Computed values

NiSi (Pmmn), +3.38% shear strain between [001] and [010] by DFT (LDA) -> reflectance at 589 nm 52.74 %, refractive index at 589 nm 3.437, extinction coefficient at 589 nm 3.067, refractive index at 193 nm 1.751, extinction coefficient at 193 nm 2.740; vs experimental value: NiSi (Pnma): refractive index 1.541 (at 1549.8 nm, polycrystalline film)
Co3Ni2AgIn2 (R3m) by DFT-PBEsol -> density of states within about 0.2 eV of the Fermi level 1.301 states/eV per atom, spin polarisation near the Fermi level -65.94 %, largest spin moment on one atom 1.343 μB
BaAgZn2 (R-3m) by DFT-HSE06 -> density of states within about 0.2 eV of the Fermi level 0.497 states/eV per atom, mean Fermi velocity 6.696 10⁵ m/s, shear modulus (Hill average) 13.05 GPa, Young's modulus (Hill average) 35.01 GPa, elastic constant C11 80.75 GPa, elastic constant C12 31.70 GPa
gadolinium pyrosilicate (C2/m) by DFT-HSE06 -> computed band gap 6.30 eV
S2Se4Ti2W (P3m1), (0001)-plane biaxial strain: -3%, cell clamped out of plane by LAK (remark: doubtful: so small a gap may close between the k-points) -> computed band gap 0.07 eV
C2H6N4Se2 (P21/c), +1.5% (001) biaxial strain by r²SCAN+D3(BJ) -> longest distance from C to its first shell of neighbours 1.485 Å
AgAs2K5 (R-3m) by PET-OMat-S+D3(BJ) (machine-learned potential) -> energy of formation -0.37 eV/atom
AuCuO (P21/m), -0.5% (100) biaxial strain by DFT-PBEsol -> energy relative to the unstrained cell 0.101 meV/atom, mean in-plane stress, positive in tension -0.172 GPa
Hg3SeTe2 (Cm), chemically ordered, Cm by PET-MAD-S 1.6+D3(BJ) (machine-learned potential) -> energy of formation -0.20 eV/atom
S2Se2SnZr (P3m1), -2.4% (0001) biaxial strain by HSE06@PBE -> computed smallest direct gap 1.989 eV
MoPt3 (P63/mmc) by DFT-PBEsol -> density 18.85 g/cm³, mean distance to the nearest neighbour 2.697 Å, lattice constant a 5.502 Å, lattice constant c 4.578 Å, mean distance from the Pt site to its 12 nearest neighbours 2.773 Å
K3Na2Br5 (I4/mmm) by MACE-MPA-0 (machine-learned potential) -> energy of formation -1.78 eV/atom
FMg6NSi2 (Fm-3m), -1.6% (111) biaxial strain by TPSS -> volume 15.4 Å³/atom
BiF5N2 (Immm) by GW (G0W0@HSE06) -> computed band gap 7.23 eV
Au2CuSn4 (R-3m), on the lattice of Au2AgSn4 by DFT-r2SCAN -> density of states within about 0.2 eV of the Fermi level 0.406 states/eV per atom
Cd2Mg2S3Se (Pmm2) by MACE-MPA-0 (machine-learned potential) -> bulk modulus 50 GPa
Ni7Zn (Fm-3m) by DFT-PBEsol -> energy of formation -0.07 eV/atom
LaNa2Se4Y (P2/m) by DFT-HSE06 -> computed band gap 2.82 eV
silicon dioxide (C2/m) by DFT-r2SCAN -> transverse speed of sound in a polycrystal 6.359 km/s, elastic Debye temperature 1042 K; vs experimental value: SiO2 (amorphous): transverse speed of sound 3.76 km/s; SiO2 (phase not stated): Debye temperature 586 K (single crystal)
InSTl (C2/m) by DFT-PBEsol -> density of states within about 0.2 eV of the Fermi level 0.203 states/eV per atom
CaCuO2 (Cmmm), +1.5% (010) biaxial strain by DFT-r2SCAN -> volume 12.0 Å³/atom
Cd2Hg2MgTe5 (I-4m2), +2% uniaxial strain parallel to [001] by DFT-HSE06 -> mean transverse strain -0.769 %
filled skutterudite As12LaOs4, at p = 3 GPa by DFT-r2SCAN -> lattice constant a 8.522 Å, density 9.652 g/cm³, mean distance to the nearest neighbour 2.494 Å, shortest distance from La to its first shell of neighbours 3.238 Å, longest distance from La to its first shell of neighbours 3.238 Å, change in volume -1.946 %; vs experimental value: As12LaOs4 (filled skutterudite, Im-3) at ambient pressure: a = 8.544 Å
Mo3Ta (Immm), +1% uniaxial strain parallel to [001] by PET-OMAD-S (machine-learned potential) -> energy relative to the unstrained cell 0.964 meV/atom, uniaxial stress, positive in tension 2.002 GPa